DFT (r2SCAN) run on hexagonal zirconium monoxide, at 300 K finished: frequency below which heat is carried (50%) = 120 cm-1, frequency below which heat is carried (90%) = 211 cm-1
DFT (r2SCAN) run on Cu3Zn(OH)6Cl2 (space group R-3m), at 300 K finished: frequency below which heat is carried (50%) = 57 cm-1, frequency below which heat is carried (90%) = 120 cm-1
r2SCAN+rVV10 run on ordered BaTe₀.₂₅Se₀.₇₅ (space group Pmmm, No. 47), at 300 K finished: frequency below which heat is carried (50%) = 47 cm-1, frequency below which heat is carried (90%) = 87 cm-1
r2SCAN+rVV10 run on Zn₂BaAs₂ (space group Fddd, No. 70), at 300 K finished: frequency below which heat is carried (50%) = 34 cm-1, frequency below which heat is carried (90%) = 99 cm-1
DFT (r2SCAN) run on Gd₂SiO₄Te (space group Pbcm, No. 57), at 300 K finished: frequency below which heat is carried (50%) = 59 cm-1, frequency below which heat is carried (90%) = 169 cm-1
DFT (r2SCAN) run on PdSb2O6 (space group P42/mnm), at 600 K finished: frequency below which heat is carried (50%) = 88 cm-1, frequency below which heat is carried (90%) = 193 cm-1
r2SCAN+rVV10 run on IrTe6I3 (space group R-3c), at 300 K finished: frequency below which heat is carried (50%) = 34 cm-1, frequency below which heat is carried (90%) = 96 cm-1
DFT (r2SCAN) run on YWN3 (space group C2/c), at 600 K finished: frequency below which heat is carried (50%) = 54 cm-1, frequency below which heat is carried (90%) = 164 cm-1
r2SCAN+rVV10 run on ordered Ba₀.₅Sr₀.₅As (space group P6̄2m, No. 189), at 300 K finished: frequency below which heat is carried (50%) = 49 cm-1, frequency below which heat is carried (90%) = 102 cm-1
DFT (r2SCAN) run on BaYGe4N7 (space group P63mc), at 600 K finished: frequency below which heat is carried (50%) = 61 cm-1, frequency below which heat is carried (90%) = 234 cm-1
r2SCAN+U run on Cr2O(PO4) (space group C2/c), at 600 K finished: frequency below which heat is carried (50%) = 107 cm-1, frequency below which heat is carried (90%) = 322 cm-1
r2SCAN+U run on MnIn(BO3)2 (space group P-1), at 300 K finished: frequency below which heat is carried (50%) = 85 cm-1, frequency below which heat is carried (90%) = 234 cm-1
DFT (r2SCAN) run on silicon carbide (space group P6₃mc, No. 186), at 300 K finished: frequency below which heat is carried (50%) = 185 cm-1, frequency below which heat is carried (90%) = 350 cm-1
DFT (r2SCAN) run on BaPtGeO6 (space group P312), at 600 K finished: frequency below which heat is carried (50%) = 57 cm-1, frequency below which heat is carried (90%) = 156 cm-1
r2SCAN+rVV10 run on BaY2Se4 (space group Pnma), at 600 K finished: frequency below which heat is carried (50%) = 46 cm-1, frequency below which heat is carried (90%) = 112 cm-1
DFT (r2SCAN) run on GaFeLa₃S₇ (space group P6₃, No. 173), at 300 K finished: frequency below which heat is carried (50%) = 34 cm-1, frequency below which heat is carried (90%) = 103 cm-1